| crystal | functional | O–H distance in the transition state, breaking bond [Å] | H–F distance in the transition state, forming bond [Å] | transition-state imaginary-mode wavenumber with immobile slab atoms, sign dropped [1/cm] | net Bader charge on the adsorbate in the activated complex [e] | zero-point energy contribution to the forward activation barrier [eV] |
|---|---|---|---|---|---|---|
| CH$_3$CH$_2$OH* + F* -> CH$_3$CH$_2$O* + HF* on Mo (110) | rev-vdW-DF2 | 1.83 | 0.97 | 196 | -0.72 | -0.06 |